First-principles data

rev-vdW-DF2//r2SCAN+rVV10 predicts that the ligand transfer Cl* + Zn(C2H5)2 → C2H5* + ZnCl(C2H5), which hands C2H5 to a top Mg atom (originally bonded to 5 Cl) on MgCl2(10-14) (1.56 nm² cell) (remark: r2SCAN+rVV10 missed its lab check on barriers; a lower path may exist; the product has a lower form; the saddle may be that of another motion) has an overall activation barrier including product desorption (maximum energy increase from any state to a subsequent one) of 1.91 eV.